DFT results

Crystal	System	Theory	Remark	Result
fluorinated ($\bar{1}$11) surface of monoclinic ZrO$_2$ with 18.0 fluorine atoms per square nanometer	recoil ejection of F from the surface, 7.175 eV F recoil perpendicular to and away from the surface, outermost site, 1 F–Zr surface bond, cell area 1.33 nm², 0 K, one run	r2SCAN molecular dynamics	-	atomic-sphere magnetic moment of the F at t = 6.56 fs 0.00 μB; atomic-sphere magnetic moment of the F at t = 14.32 fs 0.00 μB; atomic-sphere magnetic moment of the F at t = 22.14 fs 0.00 μB; atomic-sphere magnetic moment of the F at t = 33.57 fs 0.00 μB; atomic-sphere magnetic moment of the F at t = 47.31 fs 0.40 μB; atomic-sphere magnetic moment of the F at t = 62.81 fs 0.49 μB
amorphous HfO$_2$ with 2 F substituted for each O at 0.8 per nm², from the bare surface	recoil ejection of F from the surface, 9.467 eV F recoil perpendicular to and away from the surface, site 0.57 Å below the outermost atom, 2 F–Hf surface bonds, cell area 1.19 nm², 0 K, one run	r2SCAN molecular dynamics	the fragment may still share charge with the slab where its flight was stopped; a learned potential made the glass	atomic-sphere magnetic moment of the F at t = 50.77 fs 0.28 μB; atomic-sphere magnetic moment of the F at t = 60.87 fs 0.30 μB